| compound | symmetry | system | functional | remark | E_f [eV] |
|---|---|---|---|---|---|
| Y6RhIn2 | P-62m | neutral Xe interstitial, 27-atom cell, from the pure elements | r2SCAN+SOC | doubtful: it includes the strain energy of another functional's geometry | 4.21 |
| ZnHg3Cd2Se6 | P3m1, #156 | neutral vacancy on the mercury sublattice (VHg) (site 2 of 3), vs. pure elements, 36 atoms/cell | r2SCAN+D3(BJ) | - | 2.15 |
| ordered MgS0.25Te0.75 | Pmm2, #25 | neutral vacancy on the magnesium sublattice (VMg) (next to 4 Te), vs. pure elements, 32 atoms/cell | AM05 | doubtful: it includes the strain energy of another functional's geometry | 3.89 |
| La6SiP2S3 | C2/m, #12 | neutral interstitial silicon (Si_i), vs. pure elements, 36 atoms/cell | vdW-DF3-opt2 | doubtful: it includes the strain energy of another functional's geometry | 1.22 |
| SnSi8C | P1, #1 | neutral vacancy on the silicon sublattice (VSi) (site 8 of 8), vs. pure elements, 30 atoms/cell | PET-MAD-S 1.6 (machine-learned potential) | - | 3.73 |
| Cu3Y2Si | Fmmm, #69 | neutral vacancy on the copper sublattice (VCu) (site 1 of 2), vs. pure elements, 36 atoms/cell | GGA-PBEsol | - | 1.13 |
| ordered Ga0.4Al0.6N | R3m, #160 | neutral vacancy on the nitrogen sublattice (VN) (site 3 of 5), vs. pure elements, 40 atoms/cell | r²SCAN | - | 4.21 |
| Zn7Ni5Zr | C2, #5 | neutral zinc antisite on the nickel site (ZnNi) (11-fold site), vs. pure elements, 26 atoms/cell | SevenNet-l3i5 (machine-learned potential) | - | 0.29 |
| SrRuCoO6 | P312 | neutral O interstitial, 27-atom cell, from the pure elements | GGA-PBEsol | - | 0.79 |
| Ga7PdY2 | P4mm, #99 | neutral vacancy on the gallium sublattice (VGa) (site 1 of 5), vs. pure elements, 30 atoms/cell | r²SCAN | - | 1.02 |
| Cu3Pd3Mg2 | Pmmm, #47 | neutral copper antisite on the magnesium site (CuMg), vs. pure elements, 32 atoms/cell | GGA-PBEsol | - | 1.21 |
| AuPt6W | P4/mmm, #123 | neutral vacancy on the platinum sublattice (VPt) (next to 4 Au and 8 Pt), vs. pure elements, 32 atoms/cell | HSE06 | doubtful: it includes the strain energy of another functional's geometry | 1.26 |